First-principles data

Compound	Space group	System	Method	Formation energy E_f [eV]
AgZn2InTe4	I-42m	Vac_{Ag}[0] center, Ag-rich	r2SCAN+rVV10	0.60
Hf3O3N2	Cmcm	Vac_{N}[0] center, N-rich	r2SCAN	5.11
NaNbO3	Pna21	Vac_{O}[0] center, O-rich	r2SCAN	5.31
CuGa2AsTe2	I-4m2	Vac_{Cu}[0] center, Cu-rich	r2SCAN+rVV10	0.05
BiNb2O6	C2/m	neutral O vacancy, O-rich	r2SCAN	2.81
LiSmO2	P21/c	Vac_{O}[0] center, O-rich	r2SCAN	6.94
MnCo2Ga4	Immm	Vac_{Mn}[0] center, Mn-rich	r2SCAN	0.32
MgZr4N5	I4/m	neutral N vacancy, N-rich	r2SCAN	4.11
YMnW2O8	P-1	Vac_{O}[0] center, O-rich	r2SCAN+U	5.13
In3AsSe3	Pmm2	Vac_{Se}[0] center, Se-rich	r2SCAN	1.36
Ba3Ti3O8	Cmmm	Vac_{O}[0] center, O-rich	r2SCAN	5.89
Ba3Zn6Si4TeO20	C2/m	Vac_{Zn}[0] center, Zn-rich	r2SCAN	6.50
Ca8Mn3N8	C2/m	Vac_{N}[0] center, N-rich	r2SCAN	2.31
Ba3CdNb2O9	P-3m1	Vac_{Nb}[0] center, Nb-rich	r2SCAN	13.74
CuGaOS	P21/c	Vac_{S}[0] center, S-rich	r2SCAN	2.13
TlSbTe2	R-3m	Vac_{Tl}[0] center, Tl-rich	r2SCAN+rVV10	0.67
MgSnN2	Pna21	Vac_{N}[0] center, N-rich	r2SCAN+rVV10	2.02
CuGeAsTe	Pmn21	Vac_{Cu}[0] center, Cu-rich	r2SCAN+rVV10	0.17
ZrTiZnN	Cmcm	Vac_{Zn}[0] center, Zn-rich	r2SCAN	2.11
L11 PtCu	-	Vac_{Cu}[0] center, Cu-rich	r2SCAN	1.03
HgGa4Sb4Te	R3m	neutral Ga vacancy, Ga-rich	r2SCAN+rVV10	1.54
MgAl2GeN4	I-42m	Vac_{Ge}[0] center, Ge-rich	r2SCAN	8.45
skutterudite Rh2Ge3S3	-	Vac_{Rh}[0] center, Rh-rich	r2SCAN	3.69
Rb2MgGeTe4	I-42m	Vac_{Mg}[0] center, Mg-rich	r2SCAN	3.52